Task: estimate the r2SCAN meta-GGA result for CrRu6Sc5 (space group Immm, No. 71).
Answer: scandium 3d density of states at the Fermi energy per eV per scandium atom 0.32, chromium 3d density of states at the Fermi energy per eV per chromium atom 1.10 and ruthenium 4d density of states at the Fermi energy per eV per ruthenium atom 0.51

Task: estimate the r2SCAN meta-GGA result for PaOS (space group P4/nmm).
Answer: magnetization M 0.00 μB/atom